Calculated properties

When H2 adsorbed on clean TiN(100) surface (simulation cell cross-section 1.16 nm²) is calculated with r²SCAN+rVV10 (remark: not checked against measurements), the non-dissociative adsorption energy (negative if bound) is -0.18 eV. When the fragmentation of adsorbed CCCCC into CCC and C2 adspecies on Si-terminated NbSi2(10-12) is calculated with rev-vdW-DF2 (remark: this method missed its lab check; the surface itself rearranges), the activation energy from the adsorbed reactant is 1.00 eV. We ran B2GP-PLYP-D3(BJ)//ωB97X-D3(BJ) on the gas-phase dissociative electron attachment e⁻ + SnH(OMe) → Sn(OMe)⁻ + H (remark: not checked against measurements) and found that its thermodynamic threshold (T = 0 K) is 1.71 eV. We ran DFT (r2SCAN) on Si-terminated B20 CoSi(111) with a flat, clean surface (cut with its top layer 0.24 Å above the next (Co) layer, primitive surface cell) (remark: not checked against measurements; leaves out conduction by topological surface states; a lower electronic state was found but not used) and found that its interband reflection probability of electrons is 0.32. We ran r²SCAN ΔSCF on a Zn atom (neighbours O at 1.97, 1.99 and 1.99 Å; H at 1.63 Å; nearest metal Zn at 2.84 Å; 1.63 Å from the defect) at interstitial H (charge -1; as H on metal; nearest metals Zn at 1.6 Å, Zn at 1.7 Å, Ga at 3.1 Å, In at 3.3 Å and In at 3.3 Å) in non-crystalline In–Ga–Zn oxide with [In]:[Ga]:[Zn] = 3:1:2 (remark: not checked against measurements; a learned potential made the glass; usually not the lowest form at this charge; without the cell's charged background, about 0.2 eV higher per unit of positive charge) and found that its Zn 2p core-level shift (CLS) from the mean Zn binding energy in the pristine film is -0.12 eV. When a free pair of neutral hydrogen and nitrogen atoms (lowest-lying state found, central collision (b = 0), energy in the centre-of-mass frame) is calculated with scalar-relativistic LDA (remark: not checked against measurements), the classical turning point at 1000 eV is 0.0700 Å. When the aqueous cleavage of the Ge-Cl bond of Ge(OH)3-Cl by HF (3 further explicit waters, etchant at 1 mol/L, associative path) is calculated with ωB97M-V/SMD//B3LYP-D4 (remark: this method missed its lab check), the complexation free energy at 25 °C (reactant complex minus separated reactants) is 18.7 kJ/mol, the activation free energy ΔG‡ from the isolated reactants to TS1 at 25 °C (H transfer with formation of the Ge-F bond) is 32.8 kJ/mol, the free energy of intermediate 1 (adduct) at 25 °C with respect to the separated reactants is 9.1 kJ/mol, the Gibbs free energy of the second transition state (H transfer) relative to the separated reactants at 25 °C is 12.3 kJ/mol, the ΔG(IM2) relative to isolated reactants (adduct, T = 25 °C) is 5.3 kJ/mol and the ΔG_PC relative to isolated reactants (T = 25 °C) is 17.8 kJ/mol. We ran transition-state theory on r²SCAN+rVV10 on the reaction Si-O + NH3 → Si-NH2 + H-O of one molecule with one Si-O bond in borophosphosilicate glass (Si28B6P4O75, B:P:Si = 3:2:14) (scissile bond 1.63 Å, one site picked for a low-lying TS, Si reaction center bound to 4 O, departing O bound to 1 P and 1 Si at 151° from the scissile bond) (remark: not checked against measurements; the glass is a bond-switching model; rough, as the saddle's unstable mode wasn't resolved; no tunnelling or back reaction) and found that its log10(A/s⁻¹) at 25 °C (ZPE term included in A) is 13.1, its log10(k/s⁻¹) at 400 °C, with the molecule already next to the bond is 8.1, its log₁₀ k_eff (effective rate per bond in s⁻¹, equilibrium with 1 bar gas, 400 °C) is 3.2, its log10(A/s⁻¹) at 400 °C (ZPE term included in A) is 12.9, its log10(k/s⁻¹) at 900 °C, with the molecule already next to the bond is 10.1 and its log₁₀ k_eff (effective rate per bond in s⁻¹, equilibrium with 1 bar gas, 900 °C) is 4.0.